crystal; system; method; remark; net areal density of Al atoms added per cycle at 200 °C [atoms/nm²]; net areal density of Cu atoms added per cycle at 200 °C [atoms/nm²]; net areal density of Al atoms added per cycle at 300 °C [atoms/nm²]; net areal density of Cu atoms added per cycle at 300 °C [atoms/nm²]; net areal density of Al atoms added per cycle at 400 °C [atoms/nm²]; net areal density of Cu atoms added per cycle at 400 °C [atoms/nm²]
thermal ALD of CuAl2 on Al/Cu-terminated θ-CuAl2(101) from Cu(hfac)(cod), then Al(CH3CH(CH2)CH3)3; doses: 10 Pa for 2 s then 100 Pa for 10 s, with 5 s purges, cod: 1,5-cyclooctadiene, hfac: hexafluoroacetylacetonate; a mean-field microkinetic model on optB88-vdW//rev-vdW-DF2 (worse than guessing on published processes); "this model missed its lab check; the precursor already loosens a ligand as it lands; the model has no sink for the precursor's carbon, so any that stays limits growth; saturation is unsure, as dense layers rebuild the surface; no growth of CuAl2, with solid C favoured; that may be false, as this functional puts deposition too far uphill; the co-reactant alone keeps depositing its own metal"; 0.00; 0.00; 0.00; 0.00; 0.00; 0.00